Calculated properties

The Ag_Zr defect in monoclinic zirconia (space group P2_1/c) (charge +2, spin 1/2, about C1 symmetry, nucleus: O with 1 Ag at 2.06 Å and 3 Zr at 2.19 to 2.38 Å, 2.72 Å from the atom with the most spin) was studied in HSE06 (remark: a lower, rearranged state exists), where its p contribution to the site's PAW-sphere spin magnetisation equals 0.034 electrons. The (Mg_Al + Si_Al) complex in sapphire (alumina) (charge -1, spin 1/2, about C1 symmetry, nucleus: O with 3 Al at 1.80 to 1.92 Å, 2.34 Å from the atom with the most spin) was studied in HSE06 (remark: this charge is never the stable one), where its p contribution to the site's PAW-sphere spin magnetisation equals 0.055 electrons. Within HSE06, Al on Ga's site next to B on Ga's site in wurtzite GaN (space group P63mc) (charge +1, spin 1/2, about Cs symmetry, nucleus: N with 4 Ga at 1.95 Å, 2.98 Å from the atom with the most spin, mean of 2 alike) is found to have a p contribution to the site's PAW-sphere spin magnetisation of 0.030 electrons. Within HSE06, the (La_Hf + Li_i) complex in monoclinic hafnium oxide (space group P2_1/c) (charge +2, spin 1, about C1 symmetry, nucleus: O with 1 Li at 2.03 Å, 2 Hf at 2.08 to 2.30 Å, 1 O at 2.22 Å and 1 La at 2.38 Å, with the most spin) is found to have a p contribution to the site's PAW-sphere spin magnetisation of 0.447 electrons. Within HSE06, the (B_N + N_B) complex in h-boron nitride (space group P6_3/mmc) (at the measured lattice, charge -1, spin 1/2, about C1 symmetry, nucleus: N with 2 B at 1.38 to 1.45 Å and 1 N at 1.42 Å, part of the defect, 2.61 Å from the atom with the most spin) (remark: this charge is never the stable one) is found to have a p contribution to the site's PAW-sphere spin magnetisation of 0.023 electrons. The (Hf_Al + S_N) complex in AlN (aluminum nitride) (charge 0, spin 1, about C3v symmetry, nucleus: N with 4 Al at 1.93 to 1.96 Å and 1 Hf at 2.45 Å, 2.45 Å from the atom with the most spin) was studied in HSE06, where its p contribution to the site's PAW-sphere spin magnetisation equals 0.006 electrons.